DFT results

Formula; Functional; Difference between the largest and smallest axial thermal expansion coefficients over 300–1200 K from molecular dynamics with a DFT-corrected potential [ppm/K]; Mean CLTE, 300 K to 1200 K (MD, DFT-corrected potential) [ppm/K]; Magnitude of the mean linear thermal expansion coefficient from 300 to 1200 K [ppm/K]
orthorhombic YCoO3; PET-MAD corrected by r²SCAN+U; 12.0; 9.5; 9.5